First-principles data

Within PBEsol, monoclinic PdSeO4 [C2/c] (+2.4% shear strain between [100] and [010]) (remark: doubtful) is found to have an electron effective mass m* of 1.96 m_e.
monoclinic NbTaY2O8 [P2] was studied in RPBE, where its electron effective mass m* equals 3.53 m_e.